| compound | symmetry | system | functional | remark | E_surf [J/m^2] |
|---|---|---|---|---|---|
| As2 Na1 Pb2 Rb1 (112̄0) surface | P3m1, trigonal | 6.4 Å thick film | HSE | - | 0.34 |
| Al1 Sb2 Y6 (101̄0) surface | P6̄2m, hexagonal | 14.1 Å thick film | r²SCAN | - | 0.87 |
| Rb2NaMnO4 | P21/m | (010) surface, 11.9 Å film | r²SCAN | - | 0.40 |
| Al2 Ga2 N1 P3 (010) surface | Cm, monoclinic | 5.5 Å thick film | WC | doubtful: it includes the strain energy of another functional's geometry | 0.94 |